Within r2SCAN+U+rVV10, Ruddlesden-Popper Sr3Fe2O6 (I4/mmm) is found to have a computed band-gap energy of 2.27 eV.
sodium strontium copper carbide (NaSrCuC4) (R3m) was studied in DD-r2SCANH with spin-orbit coupling, where its computed band-gap energy equals 5.02 eV.